Calculated properties

a single Pt adatom on monolayer MoTe2
functional: r²SCAN+rVV10
d_TS(ad–Te), shortest, lowest-barrier hop: 2.49 Å
height above the topmost atom of the clean surface at the saddle point of the lowest-barrier hop: 1.70 Å
q_Bader(TS), lowest-barrier hop: -0.38 e
magnitude of the adatom's Hirshfeld spin moment at the transition state of the lowest-barrier hop: 0.00 μ_B